Calculated properties

Q: What does r2SCAN+U+rVV10 give for Cu3Si4CO12F2 (space group P-1)?
A: The modulus of elasticity in shear is 28 GPa and the Young's modulus of elasticity is 71 GPa.

Task: estimate the r2SCAN+U result for monoclinic Al<sub>2</sub>Mo<sub>4</sub>O<sub>9</sub> (space group No. 12).
Answer: modulus of elasticity in shear 64 GPa and Young's modulus of elasticity 170 GPa

Task: estimate the r2SCAN meta-GGA result for Al4TaNb3O16 (space group Pm).
Answer: modulus of elasticity in shear 83.7 GPa and Young's modulus of elasticity 220 GPa

Q: What does r2SCAN+U give for Ti3O5 (space group P-1)?
A: The modulus of elasticity in shear is 83 GPa and the Young's modulus of elasticity is 217 GPa.

Q: What does r2SCAN meta-GGA give for Ti6Fe4GeC6As (space group Pmm2)?
A: The modulus of elasticity in shear is 127 GPa and the Young's modulus of elasticity is 312 GPa.

Task: estimate the r2SCAN meta-GGA result for monoclinic Au<sub>5</sub>Mn<sub>2</sub>Pd<sub>5</sub> (space group No. 12).
Answer: modulus of elasticity in shear 49 GPa and Young's modulus of elasticity 134 GPa

Q: What does r2SCAN meta-GGA give for tetragonal CFe<sub>2</sub>GeTh (space group No. 99)?
A: The modulus of elasticity in shear is 44 GPa and the Young's modulus of elasticity is 117 GPa.

Task: estimate the r2SCAN meta-GGA result for monoclinic InPd<sub>2</sub>Pt<sub>2</sub> (space group No. 15).
Answer: modulus of elasticity in shear 47 GPa and Young's modulus of elasticity 130 GPa